HgSn3SbP (P21/m); DFT-r2SCAN; D_calc: 7.04 g/cm³; signed distance to the hull of all other phases (positive above): 99 meV/atom; crystal binding energy relative to isolated atoms: 2.62 eV/atom; D(EF): 0.28 per eV per atom
TaSb₃O₇ (C222₁, no. 20); DFT-r2SCAN; D_calc: 6.70 g/cm³; signed distance to the hull of all other phases (positive above): 156 meV/atom; crystal binding energy relative to isolated atoms: 5.03 eV/atom
Ruddlesden-Popper Ca₃Ti₂O₇; DFT-r2SCAN; D_calc: 3.81 g/cm³; signed distance to the hull of all other phases (positive above): 11 meV/atom; crystal binding energy relative to isolated atoms: 6.36 eV/atom; vs measured: density 3.75 g/cm³ (annealed at 1200 C)
V5Al2C3 (R-3m); DFT-r2SCAN; D_calc: 5.08 g/cm³; signed distance to the hull of all other phases (positive above): 3 meV/atom; crystal binding energy relative to isolated atoms: 5.94 eV/atom; D(EF): 0.50 per eV per atom